DFT results

r²SCAN+U ΔSCF, scaled to measurement run on LiBaAl3N4 in P-1 finished: estimated E_abs (Ce³⁺, lowest 4f→5d) = 2.33 eV
DFT (r2SCAN) run on Cu3MgGaSnO6 in C2 finished: atomic volume = 11.8 Å^3/atom
r²SCAN+rVV10 run on Li5InTe3 in Cmcm finished: atomic volume = 25.5 Å^3/atom
DFT (r2SCAN) run on AcPt4In in F-43m finished: heat of formation = -0.84 eV/atom
DFT (r2SCAN) run on Hf5In2B8 in R-3m finished: atomic volume = 12.5 Å^3/atom
r²SCAN+U run on Mn8AlSi15O40 in P1 finished: atomic volume = 9.7 Å^3/atom
DFT (r2SCAN) run on MnGa3O6 in P-1 finished: Wulff-shape surface energy Σγ_hkl A_hkl/ΣA_hkl = 0.83 J/m², dominant facet family's share of the equilibrium crystal shape (ECS) area = 44 %, flatness of the Wulff construction = 1.52, degree of elongation of the equilibrium particle shape = 1.32, Wulff shape sphericity Ψ = 0.80, formation energy of a 5 nm nanoparticle = -1.984 eV/atom
DFT (r2SCAN) run on Pt5Si4 in P-3m1 finished: calculated E_g = 0.00 eV
r²SCAN+rVV10 run on W2MoSe6 in P63/mcm finished: shear modulus = 28 GPa, Young's modulus E = 70 GPa
DFT (r2SCAN) run on Li2Sr3B26 in Cmmm finished: shear modulus = 116 GPa, Young's modulus E = 278 GPa
DFT (r2SCAN) run on KAsTeO6 in P-31c finished: heat of formation = -1.41 eV/atom
DFT (r2SCAN) run on Nb2PtTe4 in C2/m finished: net magnetic moment μ = 0.00 Bohr magnetons per atom